DFT results

O vacancy in amorphous SiO2 stack with TaN(001) electrodes and 4.0 extra O per nm², 8.0 Å from the electrode's outer plane at interface 2, in the amorphous SiO2, at a site bonded to 2 Si, 8.0×10¹³ per cm² / r2SCAN (remark: one site in one model; in the electrode's N vacancy, the O ends in a void beside the site; not checked against measurements) / energy cost of moving oxygen from this site to an interstitial site deep in the electrode (negative when favourable): 4.03 eV / scavenging energy for moving this site's O into an existing N vacancy in the electrode (negative = favourable): 3.92 eV